Calculated properties

Calculations on SiGe7 (space group P3m1) with GGA-PBEsol yield an energy of formation of 0.01 eV/atom.

Calculations on LaTaNbIr2 (space group I-4m2, tetragonal) with optB88-vdW yield an energy of formation of -0.61 eV/atom.

Calculations on NbTe2Br2 (space group P-1, triclinic) with SevenNet-l3i5+D3(BJ) (machine-learned potential) (remark: doubtful: it relaxed to a cell whose proportions differ from the given one's by over 8%) yield an energy of formation of -0.72 eV/atom.

With mBEEF, we obtain for ordered Sr2AsBr0.5I0.5 (space group R-3m, rhombohedral) an energy of formation of -1.76 eV/atom.

Calculations on TiHfCN (space group I-4m2, tetragonal) with GGA-PBEsol yield an energy of formation of -1.43 eV/atom.

With AM05, we obtain for ordered Mg0.5Cd0.25Zn0.25S (space group Amm2, orthorhombic) an energy of formation of -0.98 eV/atom.

Calculations on CdHgZn5Te7 (space group R3m, rhombohedral) with r²SCAN yield an energy of formation of -0.49 eV/atom.

With WC, we obtain for LaAuAl (space group P-62m, hexagonal) (remark: doubtful: it includes the strain energy of another functional's geometry) an energy of formation of -0.74 eV/atom.

With LDA, we obtain for MoCo2NiAl2 (space group I4mm, tetragonal) (remark: doubtful: it includes the strain energy of another functional's geometry) an energy of formation of -0.45 eV/atom.

Calculations on AgAl2O3Br (space group Cm) with SevenNet-0 (machine-learned potential) yield an energy of formation of -2.04 eV/atom.

Calculations on Cs4Zn2SnSi (space group Amm2) with PET-OMat-S (machine-learned potential) yield an energy of formation of -0.11 eV/atom.

Calculations on HfMoS4 (space group Pm, monoclinic) with HSE06+D3(BJ) yield an energy of formation of -1.21 eV/atom.

With r2SCAN+SOC, we obtain for YAgIn5 (space group P4/mmm, tetragonal) an energy of formation of -0.30 eV/atom.

With GGA-PBEsol, we obtain for Li6PO5I (space group F-43m, cubic) an energy of formation of -2.18 eV/atom.

With GGA-PBEsol, we obtain for Ge5C3 (space group I-42m) an energy of formation of 0.51 eV/atom.

With optB86b-vdW, we obtain for LaRuNAs (space group P4/nmm) an energy of formation of -0.90 eV/atom.

With SCAN+rVV10, we obtain for K2ScCl5 (space group P4/mmm) an energy of formation of -2.37 eV/atom.

With SevenNet-0 (machine-learned potential), we obtain for Gd3RbNa2S6 (space group C2/m, monoclinic) an energy of formation of -1.83 eV/atom.

With GGA-PBEsol, we obtain for Ba2MgF6 (space group I4/mmm, tetragonal) an energy of formation of -3.77 eV/atom.

With r2SCAN+rVV10, we obtain for SnHfS4 (space group R3m) an energy of formation of -0.96 eV/atom.

With HSE06, we obtain for Mg3Pt2Au (space group P4/mmm) an energy of formation of -0.84 eV/atom.

Calculations on ordered MgSe0.5Te0.5 (space group I-42d, tetragonal) with LDA yield an energy of formation of -0.99 eV/atom.

With PET-MAD-S 1.6 (machine-learned potential), we obtain for MgY2ScC (space group P4/mmm, tetragonal) an energy of formation of -0.38 eV/atom.

With GGA-PBEsol, we obtain for VFe2 (space group I4/mmm, tetragonal) (remark: doubtful) an energy of formation of -0.14 eV/atom.

Calculations on Au6MgAl (space group Fm-3m, cubic) with r²SCAN yield an energy of formation of -0.28 eV/atom.

Calculations on BaZnInSn (space group R3m, rhombohedral) with TM (remark: doubtful: it includes the strain energy of another functional's geometry) yield an energy of formation of -0.32 eV/atom.

With GGA-PBEsol, we obtain for Rb2AcYTeS3 (space group Pm, monoclinic) an energy of formation of -1.75 eV/atom.

With LDA, we obtain for ZrTi2O6 (space group Cm, monoclinic) (remark: doubtful: it includes the strain energy of another functional's geometry) an energy of formation of -3.50 eV/atom.

Calculations on B4PBiSb2 (space group R3m, rhombohedral) with LDA (remark: doubtful: it includes the strain energy of another functional's geometry) yield an energy of formation of 0.44 eV/atom.

With PET-OMAD-S (machine-learned potential), we obtain for MoCuAl (space group I4mm, tetragonal) an energy of formation of -0.03 eV/atom.

Calculations on Hg3Be2Se5 (space group R3m) with r²SCAN yield an energy of formation of -0.40 eV/atom.

Calculations on YRhPt (space group Imma, orthorhombic) with r²SCAN yield an energy of formation of -1.00 eV/atom.